Simulation summary

## GaB2N2P in P3m1, under 10 GPa pressure
LDA results
remark: without LO-TO splitting
highest zone-center phonon: 1147 cm-1

## NiPt in Pm-3m
SevenNet-0 (machine-learned potential) results
volume: 13.3 Å³/atom

## RuNi2Cd in Fm-3m
vdW-DF results
calculated band gap: 0.00 eV

## CdZn4S5 in I-4m2
PBE results
elastic constant C13: 54.46 GPa
elastic constant C33: 91.78 GPa
elastic constant C44: 38.44 GPa
Poisson's ratio (Hill average): 0.311
longitudinal speed of sound in a polycrystal: 4.988 km/s
transverse speed of sound in a polycrystal: 2.611 km/s

## CSi4 in R3m
PET-OMat-S (machine-learned potential) results
volume: 16.1 Å³/atom

## CsRbTiBr3I3 in C2
PBE results
formation energy: -1.62 eV/atom

## LiBF4 in Cmcm
PBEsol results
remark: doubtful
hole mass (harmonic mean over directions): 5.430 m_e

## NiAuMg2 in P4/mmm
revPBE results
volume: 16.6 Å³/atom

## antifluorite Na2O, shear strain of +1.5% between the [001] and [110] directions
HSE06@PBE results
remark: doubtful: the k-points may have missed a band edge, or a crossing of bands
calculated band gap: 3.50 eV

## VNi3Te8, sheet, +2.25% biaxial strain in its plane
r2SCAN results
calculated band gap: 0.00 eV

## Fe3Ni2 in C2/m
PBEsol results
volume: 10.9 Å³/atom

## TiCoAg2Al2 in Amm2
r2SCAN results
density of states within about 0.2 eV of the Fermi level: 0.550 states/eV per atom

## Mg2PBr in R3m, cell parameters taken from Mg2PI
HSE06@PBE results
calculated band gap: 1.23 eV

## Ge2Sc2Te5 in P-3m1, P-3m1 order with 0% unlike pairs
vdW-DF-cx results
calculated band gap: 0.00 eV

## Mg3ZnO4 in Pmm2
PBE results
calculated smallest direct gap: 2.932 eV

## Cd2WGeO6 in R3
PBEsol results
remark: doubtful
electron effective mass: 0.89 m_e

## Na2Sb2TeSe3 in Pm, under biaxial strain of -1% in the (001) plane
PBEsol results
remark: doubtful
mean electronic relative permittivity: 13.44
long-wavelength refractive index (mean over directions): 3.666

## WMoN2 in Pmm2, under biaxial strain of +2% in the (001) plane
PBEsol results
density of states within about 0.2 eV of the Fermi level: 0.526 states/eV per atom
mean Fermi velocity: 5.387 10⁵ m/s
energy relative to the unstrained cell: 19.40 meV/atom
mean in-plane stress, positive in tension: 15.26 GPa

## InAlO3 in R3c
SevenNet-l3i5 (machine-learned potential) results
lowest optical phonon at the zone centre (negative if imaginary): 145.2 cm⁻¹

## AuBr, two-dimensional crystal, +6% in-plane uniaxial strain perpendicular to the shortest lattice vector
TPSS results
calculated band gap: 2.18 eV

## Hf2ZrV2O10 in R3m
vdW-DF results
remark: doubtful: it includes the strain energy of another functional's geometry
formation energy: -3.00 eV/atom

## PdNiGe2 in Pmc2_1, under biaxial strain of -1.5% in the (001) plane
PET-MAD-S 1.6 (machine-learned potential) results
volume: 14.5 Å³/atom

## CoRhAl4 in R-3m
PET-OMat-S (machine-learned potential) results
formation energy: -0.49 eV/atom

## Ge2SbGaTe5 in P3m1, +2.4% equibiaxial strain in (0001), other strain components zero
rev-vdW-DF2 results
energy relative to the unstrained cell: 9.319 meV/atom
mean in-plane stress, positive in tension: 2.113 GPa